DFT results

| Compound | Symmetry | System | Functional | Substitution energy [eV] |
|---|---|---|---|---|
| GeN$_{8}$Si$_{2}$Sn$_{3}$ | #160 | substitutional C impurity at the N site (next to 2 Si and 2 Sn), 1 in 16 | PET-OMAD-S (machine-learned potential) | 3.07 |